We ran DFT-HSE06 on Ca2ZnCu11Ge4 (I4/mmm) and found that its calculated band gap is 0.0 eV.
When the (110) surface plane of MgPtAgGa (F-43m, No. 216) (6.7 Å film) is calculated with HISS, the calculated band gap is 0.0 eV.
When Nb4InC2Se (P-6m2) is calculated with HSEsol, the calculated band gap is 0.0 eV.
We ran HISS+SOC on the (101) surface plane of HgGa2Po4 (I-42m, No. 121) (16.5 Å film) and found that its calculated band gap is 0.4 eV.
We ran r²SCAN+D3(BJ)-ATM on ordered Mg2In2.5Ga0.5 (P-1, No. 2) and found that its calculated band gap is 0.0 eV.
We ran r²SCAN+SOC on the (010) surface of Sr2AgGa (Amm2) (9.1 Å film) and found that its calculated band gap is 0.0 eV.
We ran PBEsol+D3(BJ) on Ag3In (P63/mmc, No. 194) and found that its calculated band gap is 0.0 eV.
We ran DFT-PBEsol on the (010) surface plane of Ag2NiGaF8 (Cmmm, No. 65) (11.1 Å film) and found that its calculated band gap is 0.0 eV.